compound & system & functional & remark & segregation energy from the sixth atomic layer to the second atomic layer (a fourfold site) (negative if favourable) [eV] & segregation energy from the sixth atomic layer to the second atomic layer (a threefold site) (negative if favourable) [eV] & ΔE_seg (L6 → L4), <0 favourable [eV] \\
\hline
clean GaAs(001) β2(2×4) & neutral Al atom on Ga's site, 2.55 nm² surface cell & r2SCAN+rVV10 & this method missed its lab check & 0.03 & 0.26 & 0.01 \\
clean GaAs(001)-β2(2×4) & neutral Zn atom on Ga's site, 2.55 nm² cell & r2SCAN+rVV10 & this method missed its lab check; a carrier lies partly on the slab's underside; may include the trapping of the dopant's carrier & 0.16 & -0.23 & -0.16 \\
clean GaAs(001) β2(2×4) & neutral Be atom on Ga's site, 2.55 nm² surface cell & rev-vdW-DF2//r2SCAN+rVV10 & r2SCAN+rVV10 missed its lab check; a carrier lies partly on the slab's underside; may include the trapping of the dopant's carrier & 0.57 & 0.27 & 0.17 \\